First-principles data

Q: What does HISS give for an O vacancy near the interface between amorphous Al2O3 and monolayer WSe2, Al2O3 on top (3.2 Å into the amorphous Al2O3 from interface 1, total charge +1, reaction: H in the O vacancy → the vacancy + H on a nearby anion) (remark: one path at one site in one model; an end point may not be fully relaxed; may include a change elsewhere in the stack; the path dips below its end; not checked against measurements)?
A: The total-energy change from initial to final state is 2.40 eV.

Q: What does LC-ωPBE give for near-interface regular Si–O bond, a-Al2O3 on a-SiO2 (0.4 Å into the amorphous Al2O3 from interface 1, total charge 0, reaction: among the atoms of Si-O + a free H atom, a step that breaks Al-O, Al-O and Al-O and forms Al-O and O-H) (remark: one path at one site in one model; not checked against measurements)?
A: The total-energy change from initial to final state is 1.14 eV.

Task: estimate the HSE06 result for threefold-coordinated Si with back bonds to one Ge, one O and one Si near the interface of HfO2/SiO2 on Si-strained Si0.75Ge0.25(001) (0.6 Å into the Si0.75Ge0.25 from interface 1, the upper (001) face of Si0.75Ge0.25 against SiO2, total charge 0, reaction: Si-H + H2S → Si-SH + H2) (remark: one path at one site in one model; the molecule starts bonded to another atom; an end point may not be fully relaxed; the reactants have a lower arrangement; the products have a lower arrangement; not checked against measurements).
Answer: total-energy change from initial to final state 1.18 eV

Q: What does r²SCAN+rVV10 give for an O vacancy near the interface of SiO2 on the (0001) and (000-1) faces of 4H-SiC (3.5 Å into the amorphous SiO2 from interface 1, the Si face, (0001), of 4H-SiC against SiO2, total charge 0, reaction: Si-Si + a free H atom → Si• + H-Si, or a bridge of H) (remark: one path at one site in one model; the start is hardly a minimum; the reactants have a lower arrangement; the products have a lower arrangement; not checked against measurements)?
A: The total-energy change from initial to final state is -1.99 eV.

Task: estimate the r2SCAN result for a vacant O site near the interface of SiO2 on both polar faces of GaN (6.1 Å into the amorphous SiO2 from interface 1, the Ga face, (0001), of GaN against SiO2, total charge +1, reaction: Si-H-Si → Si-Si + H on a nearby anion) (remark: one path at one site in one model; the products have a lower arrangement; not checked against measurements).
Answer: total-energy change from initial to final state 1.35 eV

Task: estimate the RPBE result for an O vacancy near the interface of SiO2 on Si0.5Ge0.5(001) strained to Si (2.0 Å into the amorphous SiO2 from interface 1, total charge 0, reaction: Si-Si + HF → Si-F + H-Si) (remark: one path at one site in one model; an end point may not be fully relaxed; the path dips below its end; the products have a lower arrangement; not checked against measurements).
Answer: total-energy change from initial to final state -0.36 eV

Task: estimate the HSE06 result for a regular Si-O bond near the interface of amorphous Y2O3 on amorphous SiO2 (0.7 Å into the amorphous SiO2 from interface 1, total charge 0, reaction: among the atoms of Si-O + a free H atom, a step that breaks Y-O, Y-O and Si-O and forms Y-O, Y-O, Y-O and O-H) (remark: one path at one site in one model; an end point may not be fully relaxed; may include a change elsewhere in the stack; not checked against measurements).
Answer: total-energy change from initial to final state -0.66 eV